Calculated properties

SiO2 in non-crystalline form, one H2 molecule | PBE0-D3(BJ) on r²SCAN+rVV10 geometries (remark: not checked against measurements; a learned potential made the glass; in some cells one of the path's saddles is unconfirmed, so the barrier may be too low) | barrier to permeation (highest point of the easiest path through the glass, relative to the free gas, median over 5 cells): 0.26 eV | barrier to diffusion (highest point of the easiest path through the glass, relative to the lowest site, median over 5 cells): 0.41 eV